Calculated properties

- short-circuited Pt/o-Hf0.5Zr0.5O2/Pt heterostructure (polar Pca2_1 phase, all layers (111)-oriented), 6 cation planes thick, ordered alloy, fcc Pt strained to fit the film, abrupt single-domain model, polarization counted from cubic fluorite, with 1/2 O removed for each outermost cation at its top interface, polarized away from the top interface, at the interface that the polarization points toward: r²SCAN+rVV10 (remark: not checked against measurements) d(outermost film cations–first electrode plane) 2.73 Å, out-of-plane buckling of the electrode's atomic layer adjacent to the film 0.36 Å, total Bader charge in the interface-side half of the electrode slab -1.69 e/nm², mean QTAIM charge of the outermost O atoms in the film -1.22 e, max. height of film O above the film's terminating cation layer 0.82 Å
- gas-phase dissociative electron attachment e⁻ + HfCp(OMe) → HfCp⁻ + OCH3: CCSD(T)//ωB97X-D3(BJ) (remark: not checked against measurements; spin-contaminated) 0 K thermochemical threshold energy 4.85 eV
- 4H-SiC (P63mc), Mg on Si's site next to Si on C's site, 4H polytype, charge +3, spin 1/2, on the quasi-cubic site of C and the quasi-cubic site of Si, about Cs symmetry, nucleus: C with 4 Si at 1.83 to 1.89 Å, 1.83 Å from the atom with the most spin, mean of 2 alike: r²SCAN on HSE06 geometries Voronoi atomic spin population ρ 0.046 electrons
- Hdmap adsorbed on Al-terminated Ni2Al3(10-11), Hdmap: 1-dimethylamino-2-propanol: rev-vdW-DF2 (remark: this method missed its lab check) energy of adsorption (negative = exothermic) -1.35 eV, formation energy ΔEf with respect to gaseous CH4, H2O, NH3 and H2 3.17 eV
- surface-bound CH3CHNCH3 on aluminum-terminated NiAl(100): optB88-vdW//rev-vdW-DF2 (remark: the same calculation in rev-vdW-DF2 missed its lab check on binding energies) harmonic free energy of adsorption at 10 Pa and 200 °C -1.16 eV, harmonic free energy of adsorption at 10 Pa and 300 °C -0.87 eV, harmonic free energy of adsorption at 10 Pa and 400 °C -0.59 eV
- amorphous In-Ga mixed oxide with a molar In-to-Ga ratio of 2:1, O atom (of a hydroxyl; neighbours Ga at 2.09 Å (which has 6 O), In at 2.14 Å (4 O), In at 2.26 Å (6 O); H at 0.990 Å; 0.99 Å from the defect) at two interstitial H from a split H2 (charge 0; as one H on metal and a hydroxyl; the metals nearest to either H are In at 1.8 Å, Ga at 2.6 Å, In at 2.7 Å, In at 2.7 Å and In at 2.8 Å): r2SCAN (remark: not checked against measurements; a learned potential made the glass; with the core hole its sign may differ) initial-state chemical shift of the O 1s binding energy from its mean in the defect-free film 1.23 eV, initial-state contribution to the O 1s binding energy shift, referenced to the same atom with no defect present 1.35 eV
- a bilayer of H-WSeTe (Se-W-Te from the bottom) on H-WSeTe (Te-W-Se from the bottom) in AbA AcA stacking, sites lettered from the bottom, anions in capitals: r²SCAN+rVV10 (remark: not checked against measurements) energy relative to AbA BaB stacking 79.16 meV per unit cell, spacing of the atomic planes bounding the van der Waals gap 3.825 Å
- gas-phase protolysis SiH(N(CH3)2)3 + CH3SH → Si(N(CH3)2)3(SCH3) + H2: transition-state theory with Eckart tunneling on ωB97M-V//ωB97X-D3(BJ) (remark: this method missed its lab check on rates) log10 of the per-collision reaction probability at 100 °C in the high-pressure limit -30.7, log10 of the per-collision reaction probability at 200 °C in the high-pressure limit -25.5, log10 of the per-collision reaction probability at 300 °C in the high-pressure limit -22.1, log10 of the per-collision reaction probability at 400 °C in the high-pressure limit -19.6
- reaction ScBr* + H* → Sc* + HBr* on Sc/Si-terminated ScSi(010) (axes c < a < b): r²SCAN+rVV10//rev-vdW-DF2 (remark: the same calculation in rev-vdW-DF2 missed its lab check; the path's real top is probably higher; a lower minimum lies just before the saddle; only an estimate, as no saddle converged; the top lies below the separated reactants or products) activation energy relative to the separately adsorbed reactants 3.40 eV
- orthorhombic silicon carbodiimide nitride (Aea2), Pd replacing Si: HSE06 nearest-neighbour Pd–N distance, charge state +1 1.93 Å, magnitude of the Pd displacement from its lattice site for defect charge +1 0.36 Å, nearest-neighbour Pd–N distance, charge state 0 1.96 Å, magnitude of the Pd displacement from its lattice site for defect charge 0 0.39 Å, nearest-neighbour Pd–N distance, charge state -1 1.99 Å, magnitude of the Pd displacement from its lattice site for defect charge -1 0.47 Å
- one Mo atom adsorbed on Cu(111) containing 25 at.% Mo in the topmost layer: PBEsol (remark: not checked against measurements; functionals disagree on its spin; the added element's arrangement is assumed) exchange-mechanism migration barrier of the adatom at the surface 0.739 eV
- amorphous-phase Ga2O3, reaction Ga-O + HBr → Ga-Br + H-O of one molecule with one Ga-O bond, minimum over the sampled bonds of this type: PBE0-D3(BJ) on r²SCAN+rVV10 geometries (remark: the same calculation in r2SCAN+rVV10 missed its lab check on reaction energies; a learned potential made the glass; the search is unsure in glasses with a metal; the attacked bond doesn't fully break) product-state energy with the free molecule plus empty glass as the zero of energy (negative = more stable) -1.72 eV
- hydroxylated monoclinic HfO2(001), with 7.6 bridging OH per nm², C atom (bonded to H, 2 C and Hf) of intact adsorbed HfCp(NMe2)3, coverage 0.95 per nm²: PBEsol ΔSCF on r²SCAN+rVV10 geometries (remark: not checked against measurements; partly dissociated, with a bond stretched by over 18%; at best metastable, as a reacted form is lower) C 1s CLS (zero at C attached to H, 2 C and Hf in gas-phase Hf(C5H5)(NMe2)3) -1.32 eV
- short-circuited Mo(110)/Pca2_1-HfO2(001)/Mo(110) heterostructure, 8 cation planes thick, bcc Mo strained to fit the film, abrupt single-domain model, polarization counted from cubic fluorite, with 1 O removed for each outermost cation at its top interface, polarized away from the top interface: TASK on r²SCAN+rVV10 geometries (remark: the same calculation in HSE06 missed its lab check) conduction-band offset from the electrode Fermi level (P away from the interface) 2.09 eV, EC − EF at the interface that the polarisation points towards 2.88 eV, depth of the valence-band maximum below the electrode Fermi level (P away from the interface) 3.79 eV, depth of the valence-band maximum below the electrode Fermi level (P toward the interface) 3.00 eV
- Co replacing Ni at a (111) twin boundary in NiSi (MnP-type), GB solute coverage = 0.88 atoms nm⁻²: PBEsol (remark: not checked against measurements; the solute's site lies off the boundary plane) segregation energy from the same sort of site in bulk NiSi (negative if bound) at the most stable site 0.05 eV
- CCHCHCHCO on Rh(100): RPBE//rev-vdW-DF2 (remark: the same calculation in rev-vdW-DF2 missed its lab check) formation energy w.r.t. CH4(g) + H2O(g) + H2(g) 6.90 eV
- bulk Ni (Fm-3m), etch reaction Ni(s) + 2 HCl(g) + PMe3(g) → NiCl2(PMe3)(g) + H2(g): rev-vdW-DF2//r²SCAN+rVV10 (remark: only r2SCAN+rVV10 has a lab check's verdict; a structure isn't fully relaxed; another spin state is close in energy) overall reaction energy per removed atom -0.51 eV
- O vacancy with added F near the interface of amorphous Al2O3 on β-Ga2O3(-201), 5.0 Å deep in a-Al2O3, measured from interface 1: HISS (remark: one site in one model; a lower structure may be missing; not checked against measurements) binding energy (positive if bound) relative to a free F atom (Fermi level at the VBM of β-Ga2O3) 1.52 eV, binding energy (positive if bound) relative to a free F atom (Fermi level at mid-gap of β-Ga2O3) 4.19 eV
- H3O⁺-mediated Cd–Se bond hydrolysis in Cd(OH)(H2O)2–SeH (CdSe cluster model) in aqueous solution, hydrolytic pathway, 1 M etchant, 3 added explicit waters: ωB97M-V/SMD//B3LYP-D4 (remark: this method missed its lab check; a structure keeps a stray imaginary mode; includes the metal's uptake of water; the metal may hold too few waters) electronic energy of the transition state relative to the separated reactants (2 Cd-O bonds form and Cd-Se breaks) -77.4 kJ/mol
- initially clean rutile GeO2(110) with 3.7 adsorbed HBr molecules per nm², reaction HBr(g) → HBr(surface, split or whole), surface unit cell of 1.07 nm²: rev-vdW-DF2//r²SCAN+rVV10 (remark: not checked against measurements; sensitive to the slab's thickness) average reaction energy from zero to this coverage -1.42 eV, mean reaction energy between 2.8 nm⁻² and this coverage -0.82 eV
- free-standing Hf0.5Zr0.5O2 slab (parent phase: tetragonal P42/nmc, orientation: (101), cation layers: 6), indexed on a 3.6 × 3.6 × 5.2 Å cell, Hf and Zr in alternate planes, with 2 H2O taken up on each face, doped with 1 La for Hf and 1 interstitial H per 45 Å² cell, dopants in the second cation layer at the face with the higher vacuum level before doping: PBEsol on r²SCAN+rVV10 geometries (remark: not checked against measurements) dopant formation energy with H2O and hexagonal La2O3 as sources and monoclinic HfO2 as sink -0.518 eV per La
- zinc-blende GaSb (F-43m), Ni on Ga's site, net spin 2 μB at charge -1 and 1 μB at charge -2: r2SCAN (remark: one charge would lose its carrier to a band; this method missed its lab check) E(1-/2-) - E_VBM 0.55 eV, E_CBM - E(1-/2-) -0.13 eV
- β-silicon nitride, P replacing Si next to Mg replacing Si, charge 0, spin 1/2, about C1 symmetry, nucleus: Si with 4 N at 1.72 to 1.74 Å, 1.74 Å from the atom with the most spin, mean of 2 alike: r²SCAN on HSE06 geometries Voronoi atomic spin population ρ 0.001 electrons
- bare Al(111), surface Al atom (bonded to 6 Al, and to Cl of the adsorbate; 0.3 Å above the adsorbate-free surface's top heavy atom) beside the adsorbed product of the step AlCl3 → AlCl2* + Cl*, coverage 0.91 per nm²: RPBE ΔSCF on r²SCAN+rVV10 geometries (remark: its lab check passed, but had no case like this; the product may have lower forms) Al 2p3/2 BE (vs. EF, one-point calibration to experiment) 73.03 eV, Al 2p3/2 BE shift from the substrate signal 0.39 eV